## blossite (Cu₂O₇V₂), (010) facet, film thickness 15.2 Å
DFT-PBEsol results
remark: not the ground state
net magnetic moment: 0.17 μB per atom

## CoLaMnO₇Sr₂ (I4mm, No. 107)
hybrid DFT (HSE06) results
density of states within about 0.4 eV of the Fermi level: 0.141 states/eV per atom
spin polarisation near the Fermi level: -0.96 %
largest spin moment on one atom: 2.665 μB

## Mo₂NbTe₈W (P6̄m2, No. 187), Bi_Te center (site 1 of 4), 1/32 substitution
r2SCAN+rVV10 results
remark: doubtful: the cells may differ in a second way, such as a distortion that only some of them made, so their differences needn't come from the stated change
density of states within about 0.4 eV of the Fermi level: 0.363 states/eV per atom

## Hf3Ir2Au3 (P-62m), Cd substituting for Au, 1 in 9
HSE12s results
remark: doubtful
density of states within about 0.4 eV of the Fermi level: 0.380 states/eV per atom

## Sc2InSe (R-3m), (11-20) surface, 3.6 Å film
HISS results
work function: 3.51 eV

## Mg4Zr5 (I4/mmm), (100) surface, 14.1 Å film
DFT (LDA) results
density of states within about 0.2 eV of the Fermi level: 1.228 states/eV per atom

## Nb₅Ta₆ (C2/m, No. 12)
PET-OMAD-S (machine-learned potential) results
lowest optical phonon at the zone centre (negative if imaginary): 68.84 cm⁻¹

## Se₁₀Sn₃Ta₂ (P1̄, No. 2)
r2SCAN+D3(BJ) results
density of states within about 0.4 eV of the Fermi level: 0.228 states/eV per atom

## SnSeTe (Pnma), (010) surface, 8.1 Å film
HSEsol results
electron affinity: 4.43 eV

## IrSi₂Ti₂ (C2/m, No. 12), Ru_Ir center, 1/6 substitution
r2SCAN+rVV10 results
substitution energy: 0.47 eV

## LuO₈ScTa₂ (P2, No. 3)
DFT-PBEsol results
mean electron effective mass: 1.71 electron masses

## hexagonal perovskite BaNiO₃(112̄0) slab, film thickness 11.2 Å
optB88-vdW results
electron affinity: 3.91 eV

## I₄Na₃Tl (Cmmm, No. 65)
hybrid DFT (HSE06) results
theoretical widest gap near the Fermi level: 3.926 eV
theoretical gap between filled and empty levels: 3.926 eV

## Cd₄Hg₃S₆Se (R3m, No. 160), neutral Se_S center (site 1 of 6), supercell of 42 atoms
PBE0 results
theoretical gap between filled and empty levels: 1.299 eV

## In4Al3Sb7 (Cm), Ge substituting for Sb (site 5 of 7), 1 in 21
r2SCAN+SOC results
remark: doubtful: it includes the strain energy of another functional's geometry
substitution energy: 0.76 eV

## IrGaO4 (I41md)
DFT-PBEsol results
formation energy: -1.28 eV per atom